La2Ti2O7 in P21 by HSE => calculated min. direct gap 4.47 eV [experiment: optical gap = 4.0 eV]
KLiF2 in P4/nmm by r²SCAN => calculated min. direct gap 7.81 eV